First-principles data

HfTa2TiSi4 (Pmmm), at 5 GPa by DFT-PBEsol -> longest distance from Ta to its first shell of neighbours 2.977 Å, change in volume -2.908 %